Task: estimate the DD-r²SCAN result for In on Hf's site next to interstitial H in monoclinic HfO2 (P21/c) (net spin 1 μB at charge -1 and 0 μB at charge -2, in a metastable form at charge -2) (remark: one charge is never the lowest (negative U); a lower electronic state was found; the pair isn't bound at some charges; such barriers missed their lab check, and real ones can be far lower).
Answer: classical capture barrier from the configuration-coordinate curves (electron capture at charge -1) 0.07 eV and Marcus capture barrier (electron capture at charge -1) 0.08 eV